(1 0 0) orthorhombic Ge1 Pb1 S1 Se1 surface (#31), 10.2 Å film by revTPSS (remark: doubtful: it includes the strain energy of another functional's geometry) → specific surface energy 0.34 J m-2
rhombohedral Al1 Ga2 In1 O6 (#146) by DFT-PBE → electron effective mass m* 0.25 m_0